Calculated properties

At the GGA-PBEsol level, the band of the O-H stretch of weakly hydrogen-bonded OH bonded to Si (one mode per cell) at the reacting site before the step O-HfCl3* + NH3 → O-HfCl2(NH2)* + HCl (earlier: HfCl4 binds at O-H and loses Cl as HCl) on alpha-cristobalite SiO2 (101) surface carrying 4.9 × 10¹⁴ single silanols/cm² (simulation cell of 1.6 nm²) (remark: not checked against measurements; rough, from few k-points) shows an IR intensity per cell summed over both in-plane directions of 450 km/mol.